Simulation summary

At the PBEsol+U level, CaCrP2O7 (Cc) shows a static dielectric constant κ of 10.4. At the r2SCAN+rVV10 level, Mg3Te2I2 (Pmn21) shows a static dielectric constant κ of 6.9. According to DFT-r2SCAN, CaCdF4 (I4_1/amd) has a static dielectric constant κ of 7.6. According to DFT-r2SCAN, ZrTiNb2O6N2 (P-1) has a static dielectric constant κ of 31.4. According to DFT-r2SCAN, LiF (P6_3/mmc) has a static dielectric constant κ of 6.0. When LiF (phase not stated) is measured, the static permittivity is 8.9 (single crystal, 293 to 298 K, at 1 kHz). According to DFT-r2SCAN, perovskite LaYO3 has a static dielectric constant κ of 39.7. Experimentally, LaYO3 (Pnma) has a static permittivity of 29 (film, La2O3 and Y2O3 combined 1:1). According to DFT-r2SCAN, Ca2GaAlO5 (Ima2) has a static dielectric constant κ of 12.2. At the DFT-PBEsol level, SnTa2MoS6 (P6_322) shows a static dielectric constant κ of 25.3.